Computed values

Task: estimate the r2SCAN with HSE06 band edges result for rhodium at the indium position in cubic indium(III) oxide (substitutional site 8a, coordination number 6 with O ligands, mean bond length at the site 2.18 Å) (remark: a further charge may be stable).
Answer: lowest stable net charge 0.00 e

Task: estimate the DD-RSH-CAM result for a phosphorus interstitial defect in cubic boron nitride (F-43m) (remark: a lower state may be missing; a further charge may be stable; this method missed its lab check).
Answer: lowest stable net charge -1 e

Task: estimate the DD-RSH-CAM result for carbon at the titanium position in rhombohedral BTO (R3m) (remark: a charge may not be stable; the carriers may be the host's own).
Answer: lowest stable net charge -2 e

Q: What does r2SCAN with HSE06 band edges give for a chromium interstitial defect in m-hafnia (remark: a lower state may be missing; a charge may not be stable)?
A: The lowest stable net charge is -2 e.

Q: What does r2SCAN with HSE06 band edges give for iron at the carbon position in 4H-silicon carbide (substitutional site 2a, coordination number 4 with Si ligands, mean bond length at the site 1.89 Å) (remark: a charge may not be stable; this method missed its lab check)?
A: The lowest stable net charge is -2 e.

Task: estimate the HSE06 hybrid DFT result for carbon at the aluminum position in monoclinic Al7ScN8 (Cm) (chemically ordered alloy, 2a site, 4 N neighbors, mean bond length 1.91 Å) (remark: a charge may not be stable; this method missed its lab check).
Answer: lowest stable net charge -3 e

Task: estimate the r2SCAN with HSE06 band edges result for a phosphorus interstitial defect in cubic STO (Pm-3m) (remark: a lower state may be missing; a further charge may be stable).
Answer: lowest stable net charge -1 e

Task: estimate the r2SCAN+rVV10 with HSE06 band edges result for an aluminum interstitial defect in hexagonal cadmium sulphide (remark: a further charge may be stable; a lower state may be missing).
Answer: lowest stable net charge 0.00 e

Task: estimate the r2SCAN with HSE06 band edges result for N on O's site in ZrO2 (Pca21) (on the 4a site with 3 Zr + 1 O neighbours at a mean 2.23 Å) (remark: a further charge may be stable; this method missed its lab check).
Answer: lowest stable net charge -1 e

Task: estimate the DD-RSH-CAM result for rhenium at the silicon position in quartz (silicon dioxide) (P3_221) (remark: a further charge may be stable).
Answer: lowest stable net charge -3 e

Task: estimate the HSE06 hybrid DFT result for chlorine at the fluorine position in alpha-calcium fluoride (remark: a further charge may be stable).
Answer: lowest stable net charge 0.00 e

Q: What does DD-RSH-CAM give for a boron interstitial defect in orthorhombic GeAsSe (Pnna) (remark: a lower state may be missing; this method missed its lab check)?
A: The lowest stable net charge is -1 e.

Q: What does DD-RSH-CAM give for interstitial As in 2H-MoS2 (P63/mmc) (remark: a lower state may be missing; a further charge may be stable; this method missed its lab check)?
A: The lowest stable net charge is -1 e.

Q: What does r2SCAN with HSE06 band edges give for a nitrogen interstitial defect in α-aluminum oxide (remark: a lower state may be missing; the guest may have taken a host atom's site; a further charge may be stable)?
A: The lowest stable net charge is -3 e.

Task: estimate the r2SCAN with HSE06 band edges result for copper at the silicon position in zinc-blende GeSi (remark: a charge may not be stable; a further charge may be stable; this method missed its lab check).
Answer: lowest stable net charge -2 e

Q: What does HSE06 hybrid DFT give for tungsten at the aluminum position in YAG (yttrium aluminum garnet) (Ia-3d) (substitutional site 16a, coordination number 6 with O ligands, mean bond length at the site 1.92 Å) (remark: the carriers may be the host's own; a charge may not be stable)?
A: The lowest stable net charge is -1 e.